r²SCAN + a Boltzmann size-effect model run on monoclinic Al8Mo3 (space group C2/m), (110) single crystal, in-plane transport perpendicular to [1-10], fully diffuse surface scattering (p = 0) (remark: not checked against measurements; its bulk resistivity comes from a calculation that missed its lab check; it has a gap in HSE06, so may be no metal) finished: resistivity of a 5 nm wide square wire at 295 K = 995 micro-ohm cm, resistivity of a 10 nm wide square wire at 295 K = 603 micro-ohm cm, resistivity of a 20 nm wide square wire at 295 K = 396 micro-ohm cm
r²SCAN ΔSCF run on a-InGaZnO4 at a low density of 5.53 g/cm³, hydroxyl's O at interstitial H (charge -1; with two electrons trapped on metals) (remark: a learned potential made the glass; some sites may ionize in a larger cell; some sites aren't minima in HSE06; most sites include a lasting rearrangement of the glass; most sites are probably less stable than at charge +1) finished: 1-standard-deviation spread of the O 1s XPS chemical shift over 32 sites = 0.63 eV
harmonic transition-state theory on optB88-vdW//rev-vdW-DF2 run on splitting of CF3C(O)CCO* into co-products CC(CF3)O* and CO* on the (211) face of iridium (remark: the same calculation in rev-vdW-DF2 missed its lab check on barriers) finished: log10 of the forward rate constant in s⁻¹ at 200 °C = 7.4, log10 of the forward rate constant in s⁻¹ at 300 °C = 8.6, log10 of the forward rate constant in s⁻¹ at 400 °C = 9.4, log10 k_b (s⁻¹ per site, unit coverages) at 300 °C = -3.7
LAK on r²SCAN geometries run on Bi-doped 4H-SiC (P6₃mc, 1.3×10²¹ cm⁻³, 2.78% of C sites substituted), neutral dopants periodically arranged on hexagonal sites (4 Si neighbors, symmetry 3m), undoped lattice constants from r2SCAN, SOC omitted (remark: not checked against measurements; another form is close in energy, and other methods may prefer it; a negative gap means that bands overlap; its carriers are neither clearly free nor bound) finished: calculated gap between occupied and unoccupied bands of the doped supercell at the sampled k-points = -0.080 eV
DLPNO-CCSD(T)/CBS//B3LYP-D4 plus ωB97M-V/SMD solvation run on cleavage of the Si-Si bond in the Si model cluster SiH2(SiH3)-SiH3 by HO2⁻ in aqueous solution with retention of the anion's O-O bond, 3 extra explicit H2O, [etchant] = 1 M, associative pathway (remark: this method missed its lab check; rough, as its top isn't a saddle) finished: free energy of activation ΔG_act (25 °C, max. rise from reactants or any prior minimum) = 72.7 kJ mol⁻¹, log10 of the reaction rate per bond in 1/s from the Eyring equation at 25 °C with 1 M etchant = 0.1
rev-vdW-DF2 run on SiHF2 on Rh(211) (remark: some starts fell apart, so it may be short-lived) finished: sum of net atomic Bader charges over the adsorbate = 0.22 e, work function shift on adsorption at 1 adsorbate per 1.07 nm² = 0.34 eV, largest harmonic frequency of the adsorbed species = 2115 1/cm
rev-vdW-DF2 run on SiH3I adsorbed on the (131) surface of C54-phase TiSi2 with mixed Si/Ti termination (lattice parameters a < b < c) (remark: some starts fell apart, so it may be short-lived) finished: ΔE_ZPE upon adsorption = 0 eV, sum of net atomic Bader charges over the adsorbate = -0.75 e, work function shift on adsorption at 1 adsorbate per 1.11 nm² = 0.29 eV, largest harmonic frequency of the adsorbed species = 2130 1/cm
r²SCAN ΔSCF on r²SCAN+rVV10 geometries run on amorphous SiO2 bearing 4.1 OH groups per square nanometer, surface O atom (bonded to Si, and to Si of the adsorbate; 0.5 Å below the adsorbate-free surface's top heavy atom) beside the adsorbed product of the step O-H* + Si(nPr)(OMe)3 → O-Si(nPr)(OMe)2* + MeOH, adsorbed at an areal density of 0.69/nm² (remark: its lab check passed, but had no case like this; one small patch, and a learned potential made the glass; the surface is metastable, as it has a lower form; the product may have lower forms) finished: O 1s core-level binding energy (CLBE, from the surface's pre-adsorption vacuum level, aligned to one measured peak) = 538.29 eV, O 1s core-level shift with respect to the substrate line = 0.09 eV, initial-state component of the O 1s binding energy shift with respect to the substrate line = 0.05 eV, final-state component of the O 1s CLS (referenced to the substrate line) = 0.04 eV
RPBE//rev-vdW-DF2 run on cleavage of adsorbed SiH into coadsorbed H and Si on an Mo(110) surface with a preexisting Si coverage of 14.3 nm⁻², surface cell area 1.12 nm² (remark: the surface itself rearranges; the layer rearranges into a higher form than its reference, and a lower one may exist) finished: reverse activation barrier from the separately adsorbed products = 0.59 eV
r²SCAN molecular dynamics run on initially bare TiN(100), then modified (N replaced by O: 8.4 per nm²), recoil ejection of O from the surface, 9.712 eV O recoil perpendicular to and away from the surface, site 0.18 Å below the outermost atom, 5 O–Ti surface bonds, cell area 0.71 nm², 0 K, one run finished: kinetic energy of O along the surface normal at t = 49.93 fs = 1.55 eV, kinetic energy of O along the surface normal at t = 60.57 fs = 1.40 eV
LC-ωPBE-D3(BJ)/SMD//B3LYP-D4 run on the aqueous cleavage of the Si-N bond of Si(OH)3-NH2 (a cluster model of silicon nitride) by F⁻, no further explicit waters, etchant at 1 mol/L, associative path (remark: this method missed its lab check; the change with temperature is unreliable; with so few waters the separated reactants lie too high, so the etchant seems too reactive; ωB97M-V's Si-N barriers are far below those from measured etch rates) finished: log10 of the reaction rate per bond in 1/s from the Eyring equation at 80 °C with 1 M etchant = 4.1
r²SCAN+rVV10 run on Si2N2O in the amorphous state, reaction Si-O + H2 → Si-H + H-O of one molecule with one Si-O bond, for one 1.64 Å Si–O bond selected for low transition-state energy, attacked Si coordinated by 1 O and 3 N, leaving O by 2 Si, Si–O–Si angle 115° (remark: barely checked against measurements; a learned potential made the glass; probably about 0.2 eV too low, to judge by coupled cluster on molecules; the attacked bond doesn't fully break) finished: ΔE‡ (relative to the separated gas molecule and glass) = 1.66 eV, barrier to reaction from the molecule's energetically most favourable state beside the bond = 1.66 eV
CCSD(T)//ωB97X-D3(BJ) run on gas-phase dissociative ionization e⁻ + AlMe(nBu) → AlMe + nBu⁺ (rearranged) + 2 e⁻ (remark: not checked against measurements) finished: thermochemical reaction threshold ΔE(0 K) = 8.77 eV
r²SCAN run on wurtzite-structure GaN containing 4.17 at.% lithium and 8.33 at.% zirconium relative to total cations, single-domain, fully relaxed Ga42Zr4Li2N48 supercell, one special quasi-random structure (remark: not checked against measurements) finished: C11 = 314 GPa, C12 = 126 GPa, C13 = 101 GPa, C33 = 327 GPa, C44 = 85 GPa
HISS run on substitutional nitrogen (N_O) with additional hydrogen near the a-HfO2/a-In3GaZn2O8 heterointerface, 6.4 Å from interface 1 on the amorphous In3GaZn2O8 side (remark: one site in one model; shallow levels aren't counted; the passivant doesn't stay bonded at the defect; includes a wider rearrangement of the stack) finished: stable charge state at the a-In3GaZn2O8 VBM = 4 e, charge state of lowest formation energy at the conduction band minimum of amorphous In3GaZn2O8 = 0.00 e
ωB97M-V//r²SCAN+rVV10 run on Sn(NMe2)4 adsorbed on Si0.5Ge0.5(100)-(2×1), with one H on each dimer atom, coverage 0.82 per nm², intact (remark: not checked against measurements; one random arrangement of the alloy; at best metastable, as a reacted form is lower in r2SCAN+rVV10) finished: ΔE_ads (negative means binding) = -0.82 eV
r²SCAN+rVV10//rev-vdW-DF2 run on the reaction SiCl3N(C(CH3)(NCH3))(CH3)* → SiCl2N(C(CH3)(NCH3))(CH3)* + Cl* on Co/Si-terminated CoSi(100) (remark: the same calculation in rev-vdW-DF2 missed its lab check; DFT didn't follow the whole path; the slab's lower magnetic state isn't used) finished: saddle-point energy with respect to the gaseous reactant = -1.27 eV
DD-PBE0 run on self-trapped-hole peroxide state (q = +2) in a-In-Ga-Zn-O with In:Ga:Zn = 5:1:3, on atoms within a few Å of an O site at the top of the valence band, originally bonded to Zn at 1.90 Å, Zn at 1.94 Å, Zn at 1.95 Å, In at 2.64 Å, Fermi level at the conduction band minimum, against the perfect film (remark: a learned potential made the glass; not checked against measurements, and a related check on crystals missed; one site in one model) finished: formation energy in charge state +2 = 2.82 eV
r²SCAN run on amorphous indium gallium zinc oxide with an atomic ratio of In:Ga:Zn = 2:1:1, 10 O atoms (those within 4 Å of the defect) at an O vacancy (charge +2; the missing O was bonded to 2 In and 2 Ga; nearest metals In at 2.2 Å, In at 2.5 Å, Ga at 2.5 Å, Ga at 2.6 Å and In at 3.0 Å) (remark: not checked against measurements; a learned potential made the glass; includes a lasting rearrangement of the glass; without the cell's charged background, about 0.2 eV higher per unit of positive charge) finished: average initial-state O 1s BE shift vs. the same atoms in the defect-free cell = 0.21 eV
HSE run on diamond cubic silicon, diffusion of silicon-site gallium via silicon vacancies, path: the lowest for long-range travel, charge 0 finished: diffusion barrier = 1.53 eV
rev-vdW-DF2 run on cyclo[C(CH2CH3)(O)CHCHCHCH] surface species on cobalt (0001) (remark: this method missed its lab check) finished: ΔE_form with CH4, H2O and H2 gases as the energy reference = 6.00 eV
r²SCAN run on cassiterite (tin dioxide), N_O-Sb_Sn pair, net charge 0 e (remark: such values missed their lab check) finished: O 1s core-electron binding energy shift ΔCEBE referenced to defect-free bulk (initial-state model, mean of 2 atoms at a distance of 3.9 Å from the defect centre) = -0.15 eV
r²SCAN+rVV10//rev-vdW-DF2 run on reaction ScCp2* → Sc(cyclo[CCHCHCHCH])(Cp)* + H* on Al/Sc-terminated Al3Sc(111) (remark: this method puts whole depositions too far uphill) finished: reaction energy with each species adsorbed separately = -0.52 eV
r²SCAN+rVV10 run on β-Si3N4(0001) with 6.0 NH2 and 6.0 NH per nm², band of the antisymmetric N-H stretch of weakly hydrogen-bonded NH2 bonded to Si (4 modes per cell) at the reacting site before the step N-MoF5* + N2H4 → N-MoF4(NHNH2)* + HF (earlier: MoF6 binds at N-H and loses F as HF; one surface proton had also moved), 1.5 nm² cell (remark: such values missed their lab check in r2SCAN+rVV10) finished: ν̃_harm of the band's lowest-wavenumber component = 3587 1/cm, harmonic vibrational frequency of the band's highest mode = 3631 1/cm